Simulation summary

We ran DFT (r2SCAN) on Hf2SnB (hafnium tin boride) (space group P63/mmc, no. 194) and found that its bulk elastic modulus is 122 GPa.

When HgCa2O2Cl2 (space group C2/m, no. 12) is calculated with DFT (r2SCAN), the bulk elastic modulus is 49 GPa.